1. Ti2Os3P2 (R3m): PET-OMat-S (machine-learned potential) polycrystalline shear modulus in the Voigt-Reuss-Hill approximation 66.54 GPa, aggregate Young's modulus Y (VRH) 180.8 GPa, c11 327.5 GPa, c12 165.0 GPa, c13 168.8 GPa, c33 266.5 GPa
2. CsK2In2I5 (C2/m): PET-MAD-S 1.6 (machine-learned potential) polycrystalline shear modulus in the Voigt-Reuss-Hill approximation 5.27 GPa, aggregate Young's modulus Y (VRH) 13.56 GPa, largest normal-mode wavenumber at the simulation cell's Brillouin-zone center 113.5 1/cm, formation energy referenced to the C2/m phases of Cs3In2I5 and K3In2I5 3.312 meV atom⁻¹, Poisson's ratio (Hill) 0.287, polycrystalline longitudinal sound velocity 2.138 km/s